Simulation summary

| formula | space group | system | functional | result |
|---|---|---|---|---|
| Hf2RhIr | Fm-3m | - | r2SCAN | density 15.71 g/cc; formation energy ΔEcp relative to the most competing phases 84 meV/atom; energy of cohesion 7.31 eV/atom; DOS at the Fermi level 0.79 per eV per atom |
| Cs3Ag | P63/mcm | spin-orbit: if heavy | linear response in r2SCAN | EPC constant λ (r2SCAN, SOC-corrected where applicable) 0.26 |